Calculated properties

MACE-MPA-0 (machine-learned potential) run on Fe₂Co₃Ni₃ (space group P4mm), -3% (001) biaxial strain finished: strain energy per atom = 15.91 meV atom⁻¹, average in-plane stress (tensile positive) = -8.511 GPa
rev-vdW-DF2 run on MoS₂, two-dimensional structure, under an in-plane biaxial strain of +1.5% finished: strain energy per atom = 6.927 meV atom⁻¹, mean in-plane stress (σ_xx + σ_yy)/2 (negative in compression) = 2.471 N/m
PET-MAD-S 1.6 (machine-learned potential) run on ordered Hf₀.₅Zr₀.₅O₂ (space group Pc), -3% (001) biaxial strain finished: strain energy per atom = 31.18 meV atom⁻¹, average in-plane stress (tensile positive) = -15.47 GPa
MACE-MPA-0 (machine-learned potential) run on Hf₂Zr₂C₃N (space group R3m), [0001] axis strained by +3%, remaining dimensions unchanged finished: strain energy per atom = 16.77 meV atom⁻¹, axial stress under uniaxial loading (tensile positive) = 13.60 GPa
PET-OMat-S (machine-learned potential) run on TiTaC₂ (space group R-3m), uniaxially strained by +1% along [0001] finished: strain energy per atom = 1.207 meV atom⁻¹, axial stress under uniaxial loading (tensile positive) = 3.700 GPa
PET-MAD-S 1.6 (machine-learned potential) run on willemite-II Si₃N₄, +2.25% [001]/[110] shear strain finished: strain energy per atom = 3.272 meV atom⁻¹, shear stress σ_s = 4.913 GPa
PBEsol run on Al₂NP (space group P3m1), +6.75% [0001]/[1-100] shear strain finished: strain energy per atom = 9.624 meV atom⁻¹, shear stress σ_s = 2.958 GPa
PET-OMAD-S (machine-learned potential) run on TlAlSb₂ (space group P-4m2), +4.5% [100]/[001] shear strain finished: strain energy per atom = 5.112 meV atom⁻¹, shear stress σ_s = 1.095 GPa
PET-OMAD-S (machine-learned potential) run on Sc₄Mn₇Al (space group P-3m1), uniaxially strained by -2% along [11-20] finished: strain energy per atom = 2.323 meV atom⁻¹, axial stress under uniaxial loading (tensile positive) = -2.742 GPa
PET-OMAD-S (machine-learned potential) run on cubic Y2O3 (space group Ia-3), -1% biaxial strain in the (001) plane finished: strain energy per atom = 1.999 meV atom⁻¹, average in-plane stress (tensile positive) = -2.191 GPa
PBE run on CaMgH₄ (space group P2₁/m), -0.75% (010) biaxial strain finished: strain energy per atom = 0.372 meV atom⁻¹, average in-plane stress (tensile positive) = -0.565 GPa
EAM (force field) run on NiTa2 (space group Fm-3m), +1.6% uniaxial strain along [001] finished: strain energy per atom = -0.174 meV atom⁻¹, axial stress under uniaxial loading (tensile positive) = -0.277 GPa
SevenNet-l3i5 (machine-learned potential) run on marcasite-type RuAs₂, uniaxially strained by -1.5% along [010] finished: strain energy per atom = 1.875 meV atom⁻¹, axial stress under uniaxial loading (tensile positive) = -2.247 GPa
MACE-MPA-0 (machine-learned potential) run on BaSr₂Sn₃O₉ (space group P4/mmm), +3% (001) biaxial strain finished: strain energy per atom = 21.33 meV atom⁻¹, average in-plane stress (tensile positive) = 7.547 GPa
PBE run on Cs (space group Im-3m), +3% (111) biaxial strain (remark: doubtful) finished: strain energy per atom = 1.066 meV atom⁻¹
LDA run on orthorhombic BaTiO₃, uniaxially strained by +1.5% along [001] finished: strain energy per atom = 1.905 meV atom⁻¹, axial stress under uniaxial loading (tensile positive) = 3.250 GPa